Calculated properties

With rev-vdW-DF2, we obtain for the band of the symmetric Si-C stretch of CH3 bonded to Si (mixed with the symmetric Si-O stretch of O bonded to two Si; one mode per cell) at the reacting site before the step O-SiMe3* + InMe3 → O-InMe2* + SiMe4 (earlier: SiMe3(NMe2) binds at O-H and loses NMe2 as HNMe2) on (101) surface of α-cristobalite SiO$_2$ with 4.9 Q³ silanols/nm² (cell area 1.6 nm²) a mean length of the bonds involved in the stretch of 1.871 Å.